First-principles data

| formula | space group | system | theory | volumetric strain at a tensile strain of 12.5% [%] | volumetric strain at a tensile strain of 15% [%] |
|---|---|---|---|---|---|
| Mo | Im-3m | ordered alloy with In on 1 of 16 Mo sites, neutral Mo15In cell of symmetry Pm-3m, in tension along [100], other stresses relaxed | r²SCAN | 4.3 | 4.6 |